{"compound": "β-phase Si3N4 (0001) surface with areal densities of 6.0 NH2/nm² and 6.0 NH/nm²", "system": "band of the less bonded N-H stretch of hydrogen-bonded NH2 bonded to Si (one mode per cell) at the reacting site after the step N-H* + Hf(NMe2)4 → N-Hf(NMe2)3* + HNMe2, cell area 1.5 nm²", "method": "r²SCAN+rVV10", "remark": "such values missed their lab check in r2SCAN+rVV10; the product may have lower forms; rough for a hydrogen-bonded group", "anharmonic wavenumber (Morse estimate) [cm-1]": 3413}